Within HSE06 hybrid DFT, Cd$_3$Zn$_4$SSe$_6$ [Cm, No. 8] is found to have a calculated direct band gap of 1.911 eV. Within HSE06 hybrid DFT, Ba$_2$SeH$_2$ [I4/mmm, No. 139] (ε_[100] = -1.6%, uniaxial) is found to have a calculated direct band gap of 2.914 eV, an energy difference ΔE with respect to the unstrained lattice of 1.532 meV per atom and a uniaxial stress (tension positive) of -1.198 GPa. Within DFT (PBEsol), In$_3$GaAl$_6$As$_6$Sb$_4$ [C2, No. 5] (ε_[100] = +2%, uniaxial) is found to have a calculated direct band gap of 0.567 eV. YLuCl$_2$Br$_4$ [C2, No. 5] ((001)-plane biaxial strain: -0.75%) was studied in HSE06+D3, where its calculated direct band gap equals 5.382 eV, its energy difference ΔE with respect to the unstrained lattice equals 0.453 meV per atom and its avg. in-plane stress (+ = tension) equals -0.304 GPa. CuIrSnSe4 [Imma] was studied in r2SCAN meta-GGA, where its calculated direct band gap equals 0.505 eV. Experimentally, NiF2 (P42/mnm) has a band gap of 9.0 eV. Within LAK, rutile NiF$_2$ is found to have a calculated direct band gap of 3.442 eV. HP1-SiS2 [P21/c] (+3.6% shear strain between [010] and [100]) was studied in GW (G0W0@r²SCAN), where its calculated direct band gap equals 5.264 eV. Within GLLB-SC, Pb$_4$GeTe$_5$ [I4, No. 79] is found to have a calculated direct band gap of 1.630 eV.